1. am-InGaZnO₄, Ga atom (neighbours O at 1.85, 1.85 and 1.85 Å; H at 1.65 Å; nearest metal Zn at 3.03 Å; 1.65 Å from the defect) at an O vacancy holding one H (charge +1; as H on metal; the missing O was bonded to 2 Ga and 1 Zn; nearest metals Ga at 1.8 Å, Zn at 1.8 Å, Ga at 2.9 Å, Zn at 3.8 Å and Ga at 3.9 Å): LAK ΔSCF on r2SCAN geometries (remark: not checked against measurements; a learned potential made the glass; without the cell's charged background, about 0.2 eV higher per unit of positive charge) ΔEB(Ga 2p) with respect to the pristine-film Ga average 0.53 eV